{"compound": "α-cristobalite SiO2(101) surface with 4.9 single silanol groups per nm²", "system": "ordered monolayer of the aminosilane C15H35NOSi (O-H* + R-SiMe2(NMe2) → O-SiMe2R* + HNMe2, R = 11-hydroxyundecyl), coverage 2.45 molecules nm⁻², 2 per surface cell", "method": "rev-vdW-DF2", "number of gauche bonds in the tails [per cell]": 0, "mean number of bonds to the surface [per molecule]": 1, "mean bond length from the molecule's Si to the surface's O [Å]": 1.68}
{"compound": "amorphous InGaZnO4 (cooled at 270 K/ps)", "system": "O atom (neighbours Zn at 2.03 Å (which has 5 O), In at 2.05 Å (6 O), In at 2.14 Å (4 O); 3.57 Å from the defect) at an O vacancy holding one H (charge -1; as H on metal; the missing O was bonded to 1 In, 1 Ga and 1 Zn; nearest metals Zn at 1.6 Å, In at 2.0 Å, Ga at 2.5 Å, Zn at 3.1 Å and Zn at 3.5 Å)", "method": "HSE06 ΔSCF on r2SCAN geometries", "remark": "not checked against measurements; a learned potential made the glass; it may ionize in a larger cell; metals trap two of the electrons, and in HSE06 such forms are almost never as stable as charge +1; includes a lasting rearrangement of the glass; without the cell's charged background, about 0.2 eV higher per unit of positive charge", "core-level O 1s binding-energy shift (relative to its element's mean in the defect-free film) [eV]": -1.59}